At the r²SCAN level, Au2MnNb [P4/mmm] (remark: metallic, and in good metals electrons carry most of the heat) shows a bulk over shear modulus of 2.70, a longitudinal sound speed of 4.11 km/s, a transverse sound speed of 2.05 km/s, a mean sound speed of 2.30 km/s, a Debye temperature of 267 K and a minimum lattice thermal conductivity of 0.70 W/(m K). At the r²SCAN level, TlPdZrLi [F-43m] shows an electron density of states mass of 2.4 m_e, an effective density of conduction states at 300 K of 9.2e+19 per cm³, a distance to the next conduction band of 1.15 eV, a hole mass of 0.64 m_e, a hole density of states mass of 3.6 m_e and an effective density of valence states at 300 K of 1.7e+20 per cm³. According to r2SCAN+SOC, dolomite-type SrMgC2O6 has a valence spin splitting of 0.00 meV, a valence spin splitting coefficient α of 0.00 eV Å, a conduction spin splitting of 0.00 meV and a conduction spin splitting coefficient α of 0.00 eV Å. At the r²SCAN level, Ho2ReC2 [Pnma] shows an electrons per atom (filled shells, Ho 5d) of 2.0, an electrons per atom (filled shells, Re 5d) of 5.7, a band centre from the Fermi level (filled shells, Re 5d) of -3.29 eV, an electrons per atom (filled shells, C 2p) of 3.3 and a band centre from the Fermi level (filled shells, C 2p) of -3.45 eV. At the r2SCAN+U+rVV10 shifted to the HSE06 gap level, Ga2TiF6 [C2/m] shows a refractive index at long wavelengths of 1.87, an electronic permittivity of 3.49, a refractive index at 589 nm of 1.95, a birefringence at long wavelengths of 0.176, a birefringence at 589 nm of 0.250 and a Abbe number of 12. At the r2SCAN+rVV10 level, Cu2Te3 [C2/m] shows a plasma frequency of 4.00 eV, a rms Fermi velocity of 6.02 ×10⁵ m/s, a resistivity times mean free path of 20.0 ×10⁻¹⁶ Ω m², a lowest plasma frequency of 3.23 eV, a highest plasma frequency of 4.38 eV and a resistivity times mean free path along best axis of 17.3 ×10⁻¹⁶ Ω m². At the r²SCAN level, V4TaSb4 [I4/m] shows a calculated band gap with spin-orbit coupling of 0.00 eV. At the r²SCAN level, Ni3Zn2Ga [P-3m1] shows an absorption of a small sphere in water (400 to 700 nm) of 28 μm²/μm³ and an absorption of a small sphere in water (700 to 1350 nm) of 6.7 μm²/μm³. At the r2SCAN+U+rVV10 level, MnAgBr6 [C2/m] shows a volume of 29 Å³/atom. At the r2SCAN+rVV10 level, cerium monotelluride [Fm-3m] shows a states at the Fermi level per eV per atom of its element (Ce 5d) of 0.85, a states at the Fermi level per eV per atom of its element (Ce 4f) of 1.01, a states at the Fermi level per eV per atom of its element (Te 5s) of 0.003 and a states at the Fermi level per eV per atom of its element (Te 5p) of 0.056. At the r²SCAN level, Mo2Ta3B6 [Cmmm] shows an electrons per atom (filled shells, Ta 5d) of 3.9, a band centre from the Fermi level (filled shells, Ta 5d) of -4.18 eV, an electrons per atom (filled shells, Mo 4d) of 5.2, a band centre from the Fermi level (filled shells, Mo 4d) of -3.71 eV, an electrons per atom (filled shells, B 2p) of 2.5 and a band centre from the Fermi level (filled shells, B 2p) of -5.71 eV. At the r²SCAN level, SnCu3O4 [Cm] (remark: metallic, and in good metals electrons carry most of the heat) shows a bulk over shear modulus of 2.95, a longitudinal sound speed of 4.13 km/s, a transverse sound speed of 2.00 km/s, a mean sound speed of 2.24 km/s, a Debye temperature of 287 K and a minimum lattice thermal conductivity of 0.83 W/(m K). At the r2SCAN+rVV10 level, Na2BaSnS4 [I-42m] shows a mean Bader basin volume (Na) of 10.1 Å³, a mean Bader basin volume (Ba) of 28.2 Å³, a mean Bader basin volume (Sn) of 17.5 Å³ and a mean Bader basin volume (S) of 35.8 Å³. At the HSE level, MnLi4F7 [P-1] shows a sizes of the largest moments within atomic spheres (Mn) of 3.28 μB. At the r²SCAN level, CuMgSrGe2 [I-4m2] shows a states at the Fermi level of 0.23 per eV per atom. According to r2SCAN shifted to the HSE06 gap+SOC, CsBiZn2Br8 [R-3] has a refractive index at long wavelengths of 2.07, an electronic permittivity of 4.27, a refractive index at 589 nm of 2.20, a birefringence at long wavelengths of 0.011, a birefringence at 589 nm of 0.020 and an onset of direct absorption at 1 per μm of 2.73 eV. According to r2SCAN+rVV10, VNi2Se4 [P-42m] has a bulk modulus of 27 GPa. At the r2SCAN+U+rVV10 level, MnCu2K2Br6 [C2/m] shows a nearest neighbours (Cu–Br) of 2.35 Å, a nearest neighbours (Mn–Br) of 2.68 Å and a nearest neighbours (K–Br) of 3.23 Å. At the HSE level, PtBa2F6 [Cmce] shows a calculated band gap of 4.7 eV. At the r²SCAN level, PdRuMg4La2 [Amm2] shows a formation energy of -0.4 eV/atom. According to r2SCAN+rVV10, C6H12CaN4O9S2 [P-1] has a nearest neighbours (O–H) of 0.97 Å, a nearest neighbours (N–H) of 1.02 Å, a nearest neighbours (C–H) of 1.07 Å, a nearest neighbours (C–N) of 1.33 Å, a nearest neighbours (C–C) of 1.38 Å and a nearest neighbours (O–S) of 1.45 Å. According to r2SCAN shifted to the HSE06 gap, KNa2LiH4 [Cmcm] has an onset of direct absorption at 1 per μm of 5.16 eV, a calculated onset above band gap of 0.36 eV, an onset of direct absorption at 10 per μm of 5.54 eV, a direct absorption at 589 nm of 0.00 per μm and an efficiency of an ideal solar cell 0.5 μm thick by direct absorption of 0.0 %. At the r2SCAN+rVV10 level, NaI·H2O [Pmma] shows a calculated least direct gap with spin-orbit coupling of 4.09 eV. At the r²SCAN level, LiH2C5O4 [P-1] shows an energy above hull of 135 meV/atom, a cohesive energy of 5.54 eV/atom and a density of 1.76 g/cm³. According to r²SCAN, Zn3AuIrNiZr3 [P-6] has a volume of 17 Å³/atom. According to r²SCAN, InAg2GeS4 [I-4] has a plasma frequency of 1.85 eV, a rms Fermi velocity of 2.77 ×10⁵ m/s, a resistivity times mean free path of 40.5 ×10⁻¹⁶ Ω m², a lowest plasma frequency of 1.43 eV, a highest plasma frequency of 2.03 eV and a resistivity times mean free path along best axis of 33.0 ×10⁻¹⁶ Ω m². At the r²SCAN level, Al3ZnPd4La2 [P-4m2] shows a field gradient Vzz (La) of -3.69 ×10²¹ V/m², a field gradient's asymmetry (La) of 0.08, a quadrupole coupling size (La) of 18.4 MHz, a highest NQR line (La) of 3.93 MHz, a field gradient Vzz (Zn) of 4.08 ×10²¹ V/m² and a field gradient's asymmetry (Zn) of 0.00. At the r²SCAN level, Y4C [P-3m1] shows a states at the Fermi level of 0.67 per eV per atom. At the r²SCAN level, Nb12VSn3 [Pmmm] shows an elastic constant (C44) of 54.0 GPa, an elastic constant (C55) of 48.6 GPa and an elastic constant (C66) of 58.1 GPa. According to r²SCAN, double perovskite IrMgCa2O6 has a Curie Weiss temperature of -278 K. At the r²SCAN level, CsInF4·2H2O [C2/c] shows an elastic constant (C44) of 7.9 GPa, an elastic constant (C55) of 14.1 GPa, an elastic constant (C66) of 13.6 GPa, an elastic constant (C15) of 2.2 GPa, an elastic constant (C25) of 1.8 GPa and an elastic constant (C35) of 0.7 GPa. According to r²SCAN, PdCaF4 [P2_1/c] has a mean Bader charge (Ca) of 1.70 e, a mean Bader charge (Pd) of 1.32 e and a mean Bader charge (F) of -0.76 e.